With r2SCAN meta-GGA, we obtain for Ca2Pd4Ga3Sn (P-4m2) an absorption of a small sphere in water (400 to 700 nm) of 33 μm²/μm³ and an absorption of a small sphere in water (700 to 1350 nm) of 3.6 μm²/μm³.
Calculations on Ca6Sb3P (P21/c) with r2SCAN+rVV10 yield a bulk over shear modulus of 2.24, a longitudinal sound speed of 4.28 km/s, a transverse sound speed of 2.26 km/s, a mean sound speed of 2.53 km/s, a Debye temperature of 235 K and a minimum lattice thermal conductivity of 0.48 W/(m K).
Calculations on ZrCu2 (I4/mmm) with r2SCAN meta-GGA yield a volume of 15.2 Å³/atom.
With r2SCAN+rVV10, we obtain for Ta3SeCl7 (P3m1) an energy above hull of 0.0 meV/atom, a cohesive energy of 4.88 eV/atom, a density of 5.75 g/cm³ and a formation energy with spin-orbit coupling of -1.521 eV/atom.
Calculations on LaPd5In2 (Immm) with r2SCAN meta-GGA yield an electrons per atom (filled shells, La 5d) of 2.1, a band centre from the Fermi level (filled shells, La 5d) of -3.05 eV, an electrons per atom (filled shells, La 4f) of 0.2, a band centre from the Fermi level (filled shells, La 4f) of -2.62 eV, an electrons per atom (filled shells, Pd 4d) of 9.3 and a band centre from the Fermi level (filled shells, Pd 4d) of -3.01 eV.
With r2SCAN+rVV10, we obtain for Tl2MgBrCl3 (Immm) a hole mass (along c) of 0.35 m_e, a hole mass (along a) of 1.2 m_e and a hole mass (along b) of 1.8 m_e.
Calculations on TlCoFeF6 (P-1) with r2SCAN+U yield a hole mass (along a) of 4.6 m_e.
With r2SCAN meta-GGA, we obtain for LiTiTe2 (P-3m1) an interband ε2 (0.5 eV) of 45, an interband ε2 (0.75 eV) of 13, an interband ε2 (1 eV) of 3.0, an interband ε2 (1.25 eV) of 1.3, an interband ε2 (1.5 eV) of 3.0 and an interband ε2 (2 eV) of 6.5.
With r2SCAN+rVV10, we obtain for Cu2HgSnTeSe3 (Cm) a bulk over shear modulus of 2.93, a longitudinal sound speed of 3.64 km/s, a transverse sound speed of 1.76 km/s, a mean sound speed of 1.98 km/s, a Debye temperature of 200 K and a minimum lattice thermal conductivity of 0.46 W/(m K).
Calculations on YbAgSb (Pnma) with HSE06 hybrid DFT yield a calculated band gap of 0.00 eV.
Calculations on Pb3Ga2I8 (C2/m) with r2SCAN+rVV10 yield a formation energy of -0.55 eV/atom.
With r2SCAN shifted to the HSE06 gap + SOC, we obtain for CsBiGeS4 (P21/c) a refractive index at 589 nm (nearly perpendicular to the ab plane) of 2.69, a refractive index at 589 nm (along b) of 2.91 and a refractive index at 589 nm (at 10° from a) of 2.94.
Calculations on 6H-SrMnO3 (P63/mmc) with r2SCAN+U yield a distance to the next valence band of its spin of 0.04 eV.
Calculations on Er10Ru10C19 (Cm) with r2SCAN meta-GGA yield a states at the Fermi level per eV per atom of its element (Er 5d) of 0.21, a states at the Fermi level per eV per atom of its element (Ru 4d) of 0.77 and a states at the Fermi level per eV per atom of its element (C 2p) of 0.15.
Calculations on Cs3Au3Ga (C2/m) with r2SCAN meta-GGA yield an electrons per atom (filled shells, Cs 5p) of 6.0, a band centre from the Fermi level (filled shells, Cs 5p) of -10.37 eV, an electrons per atom (filled shells, Au 5d) of 9.8, a band centre from the Fermi level (filled shells, Au 5d) of -4.22 eV, an electrons per atom (filled shells, Ga 4s) of 1.6 and a band centre from the Fermi level (filled shells, Ga 4s) of -6.03 eV.
Calculations on CsRbNaF3 (P21/m) with r2SCAN shifted to the HSE06 gap yield a refractive index at long wavelengths of 1.46, an electronic permittivity of 2.14, a refractive index at 589 nm of 1.47, a birefringence at long wavelengths of 0.007, a birefringence at 589 nm of 0.007 and a Abbe number of 82.
With r2SCAN meta-GGA, we obtain for SrCaCu2Ge2 (P-3m1) a nearest neighbours (Cu–Ge) of 2.40 Å, a nearest neighbours (Ca–Cu) of 3.17 Å and a nearest neighbours (Sr–Ge) of 3.32 Å.
With r2SCAN meta-GGA, we obtain for CsAlMo2O8 (P-3m1) a distance to the next valence band of 0.08 eV.
With r2SCAN+rVV10, we obtain for KNa2IrCl6 (R3) an electron effective mass of 8.10 m_e.
Calculations on CaGeBr4 (C2/m) with r2SCAN + SOC yield a valence spin splitting of 0.00 meV, a valence spin splitting coefficient α of 0.00 eV Å, a conduction spin splitting of 0.00 meV and a conduction spin splitting coefficient α of 0.00 eV Å.
Calculations on defect stannite ZnIn2Se4 (I-42m) with r2SCAN+rVV10 yield a shear modulus of 20.3 GPa, a Young's modulus of 51.8 GPa, a Poisson ratio of 0.28, a density of 5.39 g/cm³, a hydrostatic bulk modulus of 39.2 GPa and a universal anisotropy index of 1.2. As measured, ZnIn2Se4 (defect chalcopyrite, I-4) has a density of 5.44 g/cm³.
Calculations on Sr2Pt7GaP3 (I-4m2) with r2SCAN meta-GGA yield an interband ε2 (0.5 eV) of 46, an interband ε2 (0.75 eV) of 39, an interband ε2 (1 eV) of 37, an interband ε2 (1.25 eV) of 27, an interband ε2 (1.5 eV) of 31 and an interband ε2 (2 eV) of 19.
With r2SCAN meta-GGA, we obtain for Li2Ba6Pb3(P4O13)2(P2O7)2 (P-1) an electron effective mass of 1.80 m_e.
With r2SCAN meta-GGA, we obtain for YRuAl5 (P4/mmm) a resistivity times mean free path along worst axis of 21.9 ×10⁻¹⁶ Ω m².